DFT results

Calculations on the reaction Mo(CO)(NO)* → Mo(CO)* + NO* on Mo(110) with optB88-vdW//rev-vdW-DF2 (remark: this method puts whole depositions too far uphill) yield a ΔE of reaction with adsorbates at infinite separation of 0.42 eV.
With r2SCAN+rVV10, we obtain for the reaction Hf(NEtMe)4 → C12H31HfN4* + H* (by C-H scission; Hf(NEtMe)4 = tetrakis(ethylmethylamido)hafnium) on clean Cu(100) (lateral cell area: 1.01 nm²) (remark: not checked against measurements) an energy of the adsorbed products relative to the separated reactants, with surface annealing of -1.98 eV.
Calculations on the reaction Ti(N(CH3)2)4* → Ti(CH3NCH2)(N(CH3)2)3* + H* on Al-terminated γ-TiAl(110) with rev-vdW-DF2 (remark: this method puts whole depositions too far uphill) yield a ΔE of reaction with adsorbates at infinite separation of -0.38 eV.
With r2SCAN+rVV10, we obtain for the reaction O-H* + O-GaEt2* → (O)2GaEt* + C2H6 (later ligand exchange; following O-H* + GaEt3 → O-GaEt2* + C2H6; the grafted Ga is bonded to one O and one OH of the surface) on OH-terminated amorphous SiO2 (4.1 OH/nm²) (1.45 nm² slab cell) (remark: not checked against measurements; one patch of a glass that a learned potential made) an energy of reaction to the separated products of -0.29 eV, a ΔE_rxn (adsorbed products, before desorption) of -0.57 eV and a desorption energy of the gaseous product of 0.28 eV.
Calculations on the reaction hfac* → CF3C(O)CC(CF3)O* + H* on Rh(111) (hfac: hexafluoroacetylacetonate) with r2SCAN+rVV10//rev-vdW-DF2 (remark: not checked against measurements; the slab's lower magnetic state isn't used) yield a ΔE of reaction with adsorbates at infinite separation of 0.27 eV.
Calculations on the reaction CH3C(C)CCH2* + O* → CH3C(C)CCH* + OH* on Ru(0001) with RPBE//rev-vdW-DF2 (remark: not checked against measurements) yield a ΔE of reaction with adsorbates at infinite separation of 0.41 eV.
Calculations on CH2CH* → CH2* + CH* on Si-terminated NbSi2(10-12) with rev-vdW-DF2 (remark: not checked against measurements) yield a ΔE of reaction with adsorbates at infinite separation of -0.30 eV.
With RPBE//rev-vdW-DF2, we obtain for the reaction HCO* → CO* + H* on Si-terminated IrSi(011) (axes b < a < c) (remark: not checked against measurements) a ΔE of reaction with adsorbates at infinite separation of -0.16 eV.
Calculations on the reaction SiCl2* → SiCl* + Cl* (decomposition of an adsorbed fragment; the group's Cl moves to a surface Si atom that is bonded to its site) bridging neighbouring atoms of two dimers in one row (Si and Si) on otherwise clean Si(001)-2×1 (2.36 nm² cell) with r2SCAN+rVV10 (remark: not checked against measurements; a state with two lone dangling bonds may have a lower, spin-polarized form) yield an energy of the products relative to the reactants of -0.25 eV.
With RPBE//rev-vdW-DF2, we obtain for the reaction Ni(Cp)* → Ni(cyclo[CCHCHCHCH])* + H* on Al/Ni-terminated NiAl(110) precovered with 3.2 I per nm² (simulation cell of 0.94 nm² in the surface plane) (remark: this method puts whole depositions too far uphill) a ΔE of reaction with adsorbates at infinite separation of 1.50 eV.
Calculations on *Si2Cl6 → *SiCl2SiCl3 + *Cl on t-MoSi2(112) (tetragonal phase, Si-terminated) with optB88-vdW//rev-vdW-DF2 (remark: not checked against measurements) yield a ΔE of reaction with adsorbates at infinite separation of -1.53 eV.
With optB88-vdW//r2SCAN+rVV10, we obtain for the reaction InMe3 → InC2H6* + CH3* (InMe3 = trimethylindium) on a-Al2O3 with a surface OH coverage of 7.2 per nm² (lateral cell area: 1.11 nm²) (remark: not checked against measurements; one patch of a glass that a learned potential made; the slab has a lower form) an energy of the adsorbed products relative to the separated reactants, with surface annealing of -1.44 eV.
Calculations on the reaction O-H* + HfCp(NMe2)3 → O-Hf(C5H5)(NMe2)2* + HNMe2 (first ligand exchange) on hydroxylated monoclinic HfO2(-111), with 2.3 terminal OH and 2.3 bridging OH per nm² (1.31 nm² cell) with HSE06-D3(BJ)//r2SCAN+rVV10 (remark: not checked against measurements; other bonds change too) yield an energy of reaction between isolated reactants and isolated products of -2.86 eV and an energy of reaction from isolated reactants to adsorbed products, before any product desorbs of -2.60 eV.
Calculations on the reaction N-H* + Hf(MeCp)2Me(OMe) → N-Hf(MeCp)2Me* + MeOH (Hf(MeCp)2Me(OMe) = methoxo(methyl)bis(methylcyclopentadienyl)hafnium) at a full inhibitor layer of acetylacetone (enol) (bound by Hacac + NH2* → C5H7O2* + NH3; 3.4 per nm²), less one molecule per cell, on amorphous Si3N4 with 4.3 NH2 and 4.3 NH per nm² (1.16 nm² cell) with r2SCAN+rVV10 (remark: not checked against measurements; its edge-sharing tetrahedra may be unusually reactive; one patch of a glass that a learned potential made; the slab has a lower form) yield a ΔE, separated reactants → separated products of 1.67 eV.
With RPBE//rev-vdW-DF2, we obtain for cleavage of bromine from surface-bound AlBrCl2, with AlCl2 and Br both staying adsorbed, on Al3Ti(110) terminated by aluminum (remark: this method puts whole depositions too far uphill) a ΔE of reaction with adsorbates at infinite separation of 0.05 eV.
With r2SCAN+rVV10, we obtain for the reaction BH3(g) → BH2* + H* (dissociative adsorption) at two neighbouring rebonded atoms at a step's foot (bare Ge and bare Ge) on otherwise hydrogen-terminated Si(001) 2x1 surface with rebonded SB-type steps (4.73 nm² slab cell) (remark: not checked against measurements) an overall reaction energy, from the separated reactants to the product of -1.89 eV.
With RPBE//rev-vdW-DF2, we obtain for the splitting of surface-bound BHN(C(CH3)(NCH3))(CH3) into surface-bound BN(C(CH3)(NCH3))(CH3) and one hydrogen adatom on the (111) face of nickel (remark: not checked against measurements) a ΔE of reaction with adsorbates at infinite separation of -0.39 eV.
Calculations on Al(N(CH3)2)2* → Al(N(CH3)2)* + N(CH3)2* on the Al/Rh-terminated RhAl(110) surface with optB88-vdW//rev-vdW-DF2 (remark: this method puts whole depositions too far uphill) yield a ΔE of reaction with adsorbates at infinite separation of 0.51 eV.
Calculations on CF3CO* → CF2CO* + F* on Ir(211) with optB88-vdW//rev-vdW-DF2 (remark: not checked against measurements) yield a ΔE of reaction with adsorbates at infinite separation of -0.12 eV.
Calculations on cyclo[CH(SiH)CHCHCHCH]* -> (Cp)* + SiH* on Si-terminated TaSi2(10-12) with r2SCAN+rVV10//rev-vdW-DF2 (remark: not checked against measurements) yield a ΔE of reaction with adsorbates at infinite separation of 0.00 eV.
With r2SCAN+rVV10//rev-vdW-DF2, we obtain for the reaction RuCl* + H* → Ru* + HCl* on Al-terminated RuAl(100) (remark: this method puts whole depositions too far uphill) a ΔE of reaction with adsorbates at infinite separation of 1.86 eV.
Calculations on SiHF2* → SiHF* + F* on the Si/Ti-terminated C54-TiSi2(131) surface (lattice parameters a < b < c) with optB88-vdW//rev-vdW-DF2 (remark: not checked against measurements) yield a ΔE of reaction with adsorbates at infinite separation of -0.38 eV.
Calculations on the reaction Ni(cyclo[C(CHCH3)CHCHCHCH])(EtCp)* → Ni(EtCp)* + cyclo[C(CHCH3)CHCHCHCH]* on Ni-terminated δ-Ni2Si(100) (axes b < a < c) with rev-vdW-DF2 (remark: this method puts whole depositions too far uphill) yield a ΔE of reaction with adsorbates at infinite separation of -0.22 eV.
Calculations on cleavage of chlorine from surface-bound SiHCl3, with SiHCl2 and Cl both staying adsorbed, on CoSi2(111) terminated by silicon with RPBE//rev-vdW-DF2 (remark: not checked against measurements) yield a ΔE of reaction with adsorbates at infinite separation of -0.36 eV.
With RPBE//rev-vdW-DF2, we obtain for Ta(HBr)(NH2)* decomposition to Ta(NH2)* and HBr* over the N-terminated (10-11) facet of epsilon-TaN (remark: this method puts whole depositions too far uphill) a ΔE of reaction with adsorbates at infinite separation of 0.04 eV.
With RPBE//rev-vdW-DF2, we obtain for the reaction Al(Me-amd)* → Al* + Me-amd* on Al-terminated θ-CuAl2(001) precovered with 8.2 N per nm² (1.46 nm² cell, Me-amd: N,N'-dimethylacetamidinate) (remark: this method puts whole depositions too far uphill; the surface itself rearranges; the layer rearranges into a higher form than its reference, and a lower one may exist; an adsorbed atom has sunk below the surface; the search may have missed a lower arrangement of the layer; may include a further rebuilding of the surface) a ΔE of reaction with adsorbates at infinite separation of 0.59 eV.
Calculations on the reaction Ni(CH2CHCH2)(Cp)* + H* → Ni(CH2CHCH2)* + CpH* on Ni/Si-terminated NiSi(111) with rev-vdW-DF2 (remark: this method puts whole depositions too far uphill) yield a ΔE of reaction with adsorbates at infinite separation of -1.98 eV.